CaY2TiO6 (R3)
functional: AM05
electron effective mass: 4.04 m₀

Ga2Al2N3P (Cmm2), +0.5% equibiaxial strain in (001)
functional: PBEsol
computed minimum direct band gap: 0.220 eV

GeSbSe3 (R-3)
functional: r2SCAN+D3(BJ)
bulk modulus: 29 GPa

zinc-blende CdS (F-43m), +2% biaxial strain in the (111) plane
functional: r²SCAN
lowest zone-center optical phonon frequency (negative if imaginary): 219.2 cm⁻¹
average κL at 300 K: 16.72 W/m·K
lattice thermal conductivity perpendicular to the c axis at 300 K: 17.08 W/m·K
κL,c(300 K): 15.99 W/m·K
mean κ_lat of the monoisotopic crystal at T = 300 K: 17.57 W/m·K
observed: unstrained CdS (P63mc): thermal conductivity 20 W/(m K) (300 K); unstrained CdS (greenockite, P63mc): thermal conductivity 14 W/(m K) (in the basal plane); unstrained CdS (phase not stated): thermal conductivity 0.2 W/(cm K) (along c, 300 K, lattice part)

D019 Fe3Ga
functional: HSE06
net magnetic moment μ: 2.18 μB per atom

Ru7Rh (Fmm2)
functional: PBEsol
near-Fermi-level density of states (DOS, window half-width ≈ 0.2 eV): 0.803 states/eV per atom

Ag2PtCuAl2 (C2), lattice fixed to that of Ir2PtCuAl2
functional: AM05
near-Fermi-level density of states (DOS, window half-width ≈ 0.2 eV): 0.253 states/eV per atom

Se4O9 (R-3), -3% equibiaxial strain in (0001)
functional: HSE06+D3(BJ)
cell volume per atom: 11.7 Å3/atom

Hf8Fe3Ni (P422)
functional: PBEsol
D_calc: 13.06 g/cm^3
nearest-neighbor distance averaged over all atoms: 2.640 angstrom
unit cell dimension a: 6.161 angstrom
c: 5.539 angstrom
average nearest-neighbor distance at the 4-coordinate Hf site: 2.658 angstrom

Al2ScPd2 (C2/m)
functional: PBEsol
near-Fermi-level density of states (DOS, window half-width ≈ 0.2 eV): 0.396 states/eV per atom
polycrystalline shear modulus in the Voigt-Reuss-Hill approximation: 54.97 GPa
E_Hill: 142.8 GPa
unscreened plasma energy averaged over polarisation directions: 4.013 eV
product of resistivity and electron mean free path, averaged over directions: 16.40 10⁻¹⁶ Ω m²
polycrystalline Poisson's ratio ν (Hill average): 0.298

TiMoSi (P4/nmm)
functional: RPA@r2SCAN
heat of formation: -0.45 eV atom⁻¹

SrAu2AgZn2 (P-3m1)
functional: r²SCAN
phonon-induced electrical resistivity parallel to the basal plane at 300 K: 10.50 uOhm cm
300 K lattice-scattering resistivity along c: 34.08 uOhm cm
dimensionless electron–phonon coupling λel-ph: 0.367
electron mean free path λ (300 K): 10.59 nm